Crystal; Space group; System; Functional; Remark; Result
MgCd2Zn4Te7; R3m, #160; (0001) plane strained biaxially by +1.5%, remaining dimensions unchanged; GGA-PBEsol; -; "m_h* (harmonic average over directions) 0.216 m0; E_strain 3.899 meV/atom; average in-plane stress (σ_xx + σ_yy)/2 (tensile > 0) 1.448 GPa"
Li2InGaSe2Te2; P1, #1; -; r²SCAN; doubtful; m_h* (harmonic average over directions) 0.778 m0
MgZnPbCrO6; R3, #146; -; GGA-PBEsol; -; m_h* (harmonic average over directions) 1.254 m0
BaLaNO; R3m; -; GGA-PBEsol; -; m_h* (harmonic average over directions) 1.068 m0
La2ScInO6; P21/c; at 6 GPa; DFT-LDA; doubtful; m_h* (harmonic average over directions) 1.264 m0
Cu2TeI6; R-3; -; DFT-LDA; -; m_h* (harmonic average over directions) 0.570 m0
FrRb2VTe4; I-42m, #121; -; LAK; -; m_h* (harmonic average over directions) 0.859 m0
Ne; Im-3m; -; DFT-LDA; doubtful; m_h* (harmonic average over directions) 3.921 m0
Cs2KMoBr6; Fm-3m, #225; -; optPBE-vdW; -; "m_h* (harmonic average over directions) 2.825 m0; VRH shear modulus G 8.65 GPa; Hill-averaged Young's modulus 22.33 GPa; elastic modulus C11 41.74 GPa; elastic modulus C12 5.77 GPa; elastic modulus C44 5.05 GPa"
InScZnO4; R3m; +2% biaxial strain in the (0001) plane; optB86b-vdW; doubtful; m_h* (harmonic average over directions) 0.739 m0
W3S2Se2Te2; P3m1; -; rev-vdW-DF2; -; m_h* (harmonic average over directions) 1.069 m0
BaPbTi2O6; Amm2, #38; -; revTPSS; -; m_h* (harmonic average over directions) 0.608 m0
SrCaPd2O6; Amm2, #38; [010] axis strained uniaxially by -1.6%; r²SCAN; -; "m_h* (harmonic average over directions) 2.151 m0; E_strain 2.841 meV/atom; uniaxial stress (tension positive) -4.563 GPa"
Cs2TlCl5; I4mm, #107; [110] axis strained uniaxially by -0.75%; GGA-PBEsol; -; "m_h* (harmonic average over directions) 2.007 m0; E_strain 0.102 meV/atom; uniaxial stress (tension positive) -0.075 GPa"
α-tetrathiafulvalene (C6H4S4); P21/c, #14; -; DFT-LDA; -; m_h* (harmonic average over directions) 2.079 m0
Li3PSe4; Pmn21, #31; -; DFT-LDA; -; m_h* (harmonic average over directions) 1.118 m0
C18H16S2; P21/c; -; TASK; doubtful; m_h* (harmonic average over directions) 2.930 m0
Se2S; P21, #4; at 4 gigapascals; DFT-LDA; doubtful; m_h* (harmonic average over directions) 0.647 m0
Rb2CsNbO4; Ama2, #40; -; r²SCAN; -; m_h* (harmonic average over directions) 2.869 m0
Sr2AsI; R-3m, #166; -; r²SCAN; -; "m_h* (harmonic average over directions) 0.727 m0; VRH shear modulus G 18.47 GPa; Hill-averaged Young's modulus 45.72 GPa; elastic modulus C11 60.16 GPa; elastic modulus C12 16.53 GPa"
Ag3AuS2; R32, #155; -; SG4; -; "m_h* (harmonic average over directions) 0.830 m0; VRH shear modulus G 4.19 GPa; Hill-averaged Young's modulus 12.26 GPa; elastic modulus C11 75.12 GPa; elastic modulus C12 59.69 GPa"
KNaSr2Cl6; R3, #146; -; OFR2; doubtful; m_h* (harmonic average over directions) 2.483 m0
BaAs3; P21/c; on the lattice of BaP3; r²SCAN; -; "m_h* (harmonic average over directions) 0.883 m0; median optical transition energy 3.529 eV"
GaInCr2O8; P-3m1, #164; -; GGA-PBEsol; -; m_h* (harmonic average over directions) 1.526 m0
CaSiH6; R-3, #148; -; GGA-PBEsol; -; m_h* (harmonic average over directions) 0.597 m0
Al2SSe2; I41md, #109; at 4 gigapascals; GGA-PBEsol; -; m_h* (harmonic average over directions) 0.396 m0
Cu2ZrO3; P21/m; -; r²SCAN+D3(BJ); doubtful; m_h* (harmonic average over directions) 3.506 m0
MgCdZn2O4; Cmmm; -; r²SCAN; doubtful; m_h* (harmonic average over directions) 0.832 m0
C7H8As2O2; Cc, #9; -; rVV10; doubtful; m_h* (harmonic average over directions) 2.406 m0
Ca2CdZnSe4; I-42m, #121; -; vdW-DF2; -; m_h* (harmonic average over directions) 2.028 m0
C6H8N3S5Re; P-1, #2; -; rVV10; -; "m_h* (harmonic average over directions) 3.008 m0; VRH shear modulus G 4.77 GPa; Hill-averaged Young's modulus 12.90 GPa; Voigt-Reuss-Hill Poisson ratio ν_VRH 0.353"
CsMg2Cd2As3; Pmmm; -; v2-sregTM; -; m_h* (harmonic average over directions) 0.337 m0